First-principles data

Rb4KH5 (space group R-3m) by r2SCAN+D4 -> calculated largest E_g near the Fermi energy 3.380 eV, calculated E_LUMO − E_HOMO 3.380 eV
Sr3ScRhO6 (space group No. 167), manganese on the rhodium site, sublattice concentration 1/4 by hybrid DFT (HSE06) -> calculated largest E_g near the Fermi energy 3.101 eV, calculated E_LUMO − E_HOMO 3.101 eV, net spin magnetic moment per cell 4 Bohr magnetons, maximum local spin moment 3.470 Bohr magnetons
Cd4HgSeTe4 (space group P1), Zn substituting for Cd (site 4 of 4), 1 in 12 by DFT-PBEsol -> calculated largest E_g near the Fermi energy 0.205 eV, calculated E_LUMO − E_HOMO 0.205 eV
GaAlBN3 (space group No. 4) by DD-RSH-CAM -> calculated largest E_g near the Fermi energy 6.265 eV, calculated E_LUMO − E_HOMO 6.265 eV
Hf2PtS6 (space group No. 164), neutral hafnium-site vacancy, simulation box of 36 atoms by rVV10 (remark: doubtful: the moment doesn't fit the electron count, so bands are partly filled on this k-mesh) -> calculated largest E_g near the Fermi energy 0.342 eV, calculated E_LUMO − E_HOMO 0.000 eV
GST-124 (GeSb2Te4) (space group No. 160) by rVV10 -> calculated largest E_g near the Fermi energy 0.294 eV, calculated E_LUMO − E_HOMO 0.294 eV
Y2LuAlO6 (space group No. 148), neutral interstitial hydrogen atom, simulation box of 30 atoms by ωB97X (remark: doubtful) -> calculated largest E_g near the Fermi energy 5.426 eV
InAl3AsSb3 (space group No. 1), selenium on the arsenic site, sublattice concentration 1/4 by DFT-PBEsol -> calculated largest E_g near the Fermi energy 0.212 eV, calculated E_LUMO − E_HOMO 0.000 eV